Formula  Space group  Case  Theory  Remark  Result
clean wurtzite ZnO(101̄0) surface  -  reaction ZnCl2(THF)2* + 2 H* (on O) → Zn vacancy holding 2 H + ZnCl2(THF)2(g) at a top Zn atom (originally bonded to 3 O), 1.34 nm² cell  RPBE//r2SCAN+rVV10  not checked against measurements; a state may be metastable  E_des(etch product) 0.83 eV
CH₃NC(CH₃)NC adsorbed on the Ir (111) facet  -  -  rev-vdW-DF2  -  net QTAIM charge on the adsorbate -0.39 e; ΔWF on adsorption, 1.03 nm² per adsorbate -1.11 eV; upper end of the adsorbate's harmonic vibrational spectrum 3068 1/cm
gas-phase dissociation TaEtCl3 → TaEtCl2 + Cl  -  -  PBE0-D3(BJ)//ωB97X-D3(BJ)  not checked against measurements; a ground state's spin is unsure  bond dissociation energy at 0 K 4.66 eV
surface reaction SiHF₃_ads → SiHF₂_ads + F_ads on single-crystal Mo(111)  -  -  harmonic transition-state theory on r2SCAN+rVV10//rev-vdW-DF2  the same calculation in rev-vdW-DF2 missed its lab check on barriers; it probably has a faster way to split; the saddle is mainly another motion than the bond's breaking  log10 k_fwd (s⁻¹) at 200 °C 10.9; log10 k_fwd (s⁻¹) at 300 °C 11.2; log10 k_fwd (s⁻¹) at 400 °C 11.3; log10 of the reverse rate constant in s⁻¹ at 300 °C, per site at unit coverages -5.4; log10 of the reactive sticking coefficient at 300 °C -0.3
W_6/Si(100)-p(2×2), clean, asymmetric dimers  -  unreacted with the surface  HSE06+D3(BJ)//r2SCAN+rVV10  the same calculation in r2SCAN+rVV10 missed its lab check; an atom lies within the surface; rests on an intact structure that is metastable against reacting with the surface; the program warned about an electronic state; the flat form isn't level  energy of the heaped or upright form less the flat-lying form -1.45 eV
GaAs(110), with one OH on each top Ga and one H on each top As  -  etch step *Ga + *AsH2 + HCl(g) → *Ga-Cl + AsH3(g) (HCl turning AsH2 into AsH3; once the site has reacted with 1 HCl), 1.35 nm² cell  ωB97M-V//r2SCAN+rVV10  not checked against measurements; a better way to the gas may need less; a surface atom is also pulled from its site; the surface is metastable, as it has a lower form  desorption energy of the volatile product 0.11 eV
α-quartz SiO₂  -  Al–F defect pair (Al_Si–Fᵢ), charge -1, spin 1/2, about C1 symmetry, nucleus: F with 1 Si at 1.75 Å and 1 O at 1.99 Å, part of the defect, 1.99 Å from the atom with the most spin  DD-PBE0 on HSE06 geometries  -  isotropic ¹⁹F hyperfine coupling constant 389 MHz; axial component b of the fluorine-19 hyperfine interaction (A∥ = a_iso + 2b) 432 MHz; ∫(ρ↑ − ρ↓) dV over the atom's Voronoi cell 0.206 electrons
fcc Cu Σ7 (321)[1̄11] symmetrical tilt boundary containing Al  -  substituting for Cu 0.7 Å from the boundary plane, one solute atom per 0.96 nm²  r2SCAN meta-GGA  this method missed its lab check  segregation energy ΔE_seg from a bulk Cu substitutional site (negative if bound) 0.00 eV
appearance of H⁺ from gaseous GeHF₃ under electron impact (co-products: GeF₃ + 2 e⁻)  -  -  PBE0-D3(BJ)//ωB97X-D3(BJ)  not checked against measurements  thermochemical threshold at 0 K 17.11 eV
Ti₂N  P4₂/mnm, tetragonal  Au interstitial  r2SCAN meta-GGA  -  local magnetic moment on Au 0.0 μ_B; trace of the relaxation volume tensor 17.5 Å^3; closest Au-Ti contact 2.37 Å; closest Au-N contact 2.68 Å
aqueous cleavage of the Si-Si bond of Si(AsH2)(SiH3)(OH)-SiH3 (a cluster model of silicon with arsenic) by F⁻  -  3 further explicit waters, etchant at 1 mol/L, associative path  r2SCAN-D4/SMD//B3LYP-D4  this method missed its lab check  effective activation Gibbs energy at 25 °C (maximum rise above the lowest preceding minimum, reactants included) 71.9 kJ/mol; log10(k_Eyring/s⁻¹) per bond at 25 °C with 1 mol/L etchant 0.2
near-interfacial V_O defect containing 2 added F atoms, a-Al₂O₃ on a-InGaZnO₄  -  1.2 Å into the amorphous Al2O3 from interface 1  r2SCAN meta-GGA  one site in one model; includes a wider rearrangement of the stack; not checked against measurements  EB (positive = exothermic binding) from 2 atomic F, same charge 0 on both sides of the reaction 9.68 eV
amorphous InGaZnO₄ (a-InGaZnO₄)  -  Zn atom (bonded to 4 O and 1 H; to 4 O without the defect; 1.82 Å from the defect) at an O vacancy holding one H (charge +1; as H on metal; the missing O was bonded to 1 Ga and 2 Zn; nearest metals Zn at 1.8 Å, Zn at 2.6 Å, Ga at 3.5 Å, Zn at 3.6 Å and Zn at 3.6 Å)  LAK on r2SCAN geometries  such values missed their lab check; a learned potential made the glass; includes a lasting rearrangement of the glass  ⁶⁷Zn C_Q -19.7 MHz
gas-phase ion-pair formation e⁻ + CF2=CFCH=CH2 → CH2CHCFCF⁺ (rearranged) + F⁻ + e⁻  -  parent molecule: 1,1,2-trifluoro-1,3-butadiene  B2GP-PLYP-D3(BJ)//ωB97X-D3(BJ)  not checked against measurements  thermochemical threshold at 0 K 9.03 eV
monoclinic HfO₂  -  Mg–vacancy defect pair (Mg_Hf–V_O), charge -1, spin 1/2, on the O site with 3 Hf at a mean 2.08 Å, about C1 symmetry, nucleus: Hf with 6 O at 2.03 to 2.23 Å, with the most spin  PBEsol on HSE06 geometries  hardly checked against measurements for such a metal; the orbital term is left out, and may be large; the isotropic part lacks core polarization  isotropic hyperfine coupling constant of ¹⁷⁷Hf 229 MHz; ¹⁷⁷Hf dipolar HFC A_dip (A∥ = A_iso + 2A_dip) 14.8 MHz
reaction dmpd* → CH3C(CH2)CC(CH2)CH3* + H* on Ru(10-11)  -  dmpd: 2,4-dimethylpentadienyl  harmonic transition-state theory on r2SCAN+rVV10//rev-vdW-DF2  the same calculation in rev-vdW-DF2 missed its lab check on barriers  log10 k_fwd (s⁻¹) at 200 °C 10.9; log10 k_fwd (s⁻¹) at 300 °C 11.4; log10 k_fwd (s⁻¹) at 400 °C 11.7; log10 of the reverse rate constant in s⁻¹ at 300 °C, per site at unit coverages 6.1